Calculations on Pb2TaO4 (lead tantalum oxide) in No. 139 (at 2 gigapascals) with HSE12 yield a calculated E_gap of 0.0 eV.
With PET-OMat-S (machine-learned potential), we obtain for AsTe2 in No. 12 (sheared by +3% between the [001] and [010] axes) a lowest optical-branch frequency at the BZ center (negative for an imaginary mode) of -35.95 cm⁻¹.